First-principles data

r2SCAN predicts that PtZnAs (space group F-43m) has a share of sunlight that a flat surface absorbs of 43 %, a plasmonic quality −ε1/ε2 at 633 nm of 0.05, a reflectance at 633 nm of 49 % and a transmittance of daylight through a film 10 nm thick of 34 %.

r2SCAN gives SrCd2Ge2 (space group I4/mmm) a share of sunlight that a flat surface absorbs of 49 %, a plasmonic quality −ε1/ε2 at 633 nm of 0.00, a reflectance at 633 nm of 50 % and a transmittance of daylight through a film 10 nm thick of 25 %.

r2SCAN gives SrPb₂Sn (space group P3m1) a share of sunlight that a flat surface absorbs of 25 %, a plasmonic quality −ε1/ε2 at 532 nm of 1.09, a reflectance at 532 nm of 75 %, a transmittance of daylight through a film 10 nm thick of 19 % and a contrast of the reflectance between polarisations at 532 nm of 4 points.

r2SCAN predicts that ThAl₃ (space group P6₃/mmc) has a share of sunlight that a flat surface absorbs of 34 %, a plasmonic quality −ε1/ε2 at 800 nm of 0.14, a reflectance at 800 nm of 67 % and a transmittance of daylight through a film 10 nm thick of 15 %.

r2SCAN gives Y₂Cu₂Cd (space group P4/mbm) a share of sunlight that a flat surface absorbs of 39 %, a plasmonic quality −ε1/ε2 at 633 nm of 0.57, a reflectance at 633 nm of 59 % and a share of daylight that a film 10 nm thick passes of 42 %.

r2SCAN+rVV10 predicts that shandite-type Ni₃Sn₂S₂ (space group R-3m) has a share of sunlight that a flat surface absorbs of 47 %, a plasmonic quality −ε1/ε2 at 1064 nm of 0.00, a reflectance at 1064 nm of 55 %, a transmittance of daylight through a film 10 nm thick of 34 %, a contrast of the reflectance between polarisations at 1064 nm of 18 points and a ratio of the second-greatest to the greatest of the three principal plasma energies of 1.

r2SCAN+rVV10 predicts that BaSbF (space group P4/nmm) has a share of sunlight that a flat surface absorbs of 39 %, a plasmonic quality −ε1/ε2 at 1550 nm of 2.16, a reflectance at 1550 nm of 66 %, a transmittance of daylight through a film 10 nm thick of 84 %, a contrast of the reflectance between polarisations at 1550 nm of 75 points and a ratio of the second-greatest to the greatest of the three principal plasma energies of 1.

r2SCAN predicts that TaNiP (space group Pnma) has a share of sunlight that a flat surface absorbs of 46 %, a plasmonic quality −ε1/ε2 at 450 nm of 0.00, a reflectance at 450 nm of 45 % and a contrast of the reflectance between polarisations at 450 nm of 7 points.

r2SCAN gives CaAu₂ (space group P6/mmm) a share of sunlight that a flat surface absorbs of 39 %, a plasmonic quality −ε1/ε2 at 633 nm of 0.63, a reflectance at 633 nm of 50 %, a transmittance of daylight through a film 10 nm thick of 50 %, a contrast of the reflectance between polarisations at 633 nm of 55 points and a ratio of the second-greatest to the greatest of the three principal plasma energies of 1.

r2SCAN predicts that MgNiB (space group Pnma) has a share of sunlight that a flat surface absorbs of 42 %, a plasmonic quality −ε1/ε2 at 250 nm of 0.43, a reflectance at 250 nm of 49 %, a transmittance of daylight through a film 10 nm thick of 25 %, a contrast of the reflectance between polarisations at 250 nm of 4 points and a ratio of the second-greatest to the greatest of the three principal plasma energies of 0.74.

r2SCAN gives Cd₃Si₈C₈ (space group P-3m1) a share of sunlight that a flat surface absorbs of 46 %, a plasmonic quality −ε1/ε2 at 633 nm of 0.92, a reflectance at 633 nm of 66 %, a contrast of the reflectance between polarisations at 633 nm of 19 points, a ratio of the second-greatest to the greatest of the three principal plasma energies of 1 and a transmittance of daylight through a film 10 nm thick of 61 %.

r2SCAN+rVV10 gives YSe₂ (space group P4/nmm) a share of sunlight that a flat surface absorbs of 48 %, a plasmonic quality −ε1/ε2 at 633 nm of 0.00, a reflectance at 633 nm of 48 %, a transmittance of daylight through a film 10 nm thick of 79 % and a contrast of the reflectance between polarisations at 633 nm of 30 points.

r2SCAN+rVV10 gives AcGaO (space group R-3m) a share of sunlight that a flat surface absorbs of 66 %, a plasmonic quality −ε1/ε2 at 1064 nm of 0.00, a reflectance at 1064 nm of 39 %, a transmittance of daylight through a film 10 nm thick of 45 %, a contrast of the reflectance between polarisations at 1064 nm of 13 points and a ratio of the second-greatest to the greatest of the three principal plasma energies of 1.

r2SCAN predicts that Li4Hg (space group I4/m) has a share of sunlight that a flat surface absorbs of 20 %, a plasmonic quality −ε1/ε2 at 555 nm of 2.79, a reflectance at 555 nm of 82 %, a transmittance of daylight through a film 10 nm thick of 54 %, a contrast of the reflectance between polarisations at 555 nm of 0 points and a ratio of the second-greatest to the greatest of the three principal plasma energies of 0.95.

r2SCAN gives H-phase Ti₂AlN a share of sunlight that a flat surface absorbs of 47 %, a plasmonic quality −ε1/ε2 at 633 nm of 0.00, a reflectance at 633 nm of 43 %, a transmittance of daylight through a film 10 nm thick of 25 %, a contrast of the reflectance between polarisations at 633 nm of 7 points and a ratio of the second-greatest to the greatest of the three principal plasma energies of 1.

r2SCAN+rVV10 predicts that Ti₂GaN MAX phase has a share of sunlight that a flat surface absorbs of 45 %, a plasmonic quality −ε1/ε2 at 1064 nm of 0.00, a reflectance at 1064 nm of 58 %, a transmittance of daylight through a film 10 nm thick of 19 %, a contrast of the reflectance between polarisations at 1064 nm of 3 points and a ratio of the second-greatest to the greatest of the three principal plasma energies of 1.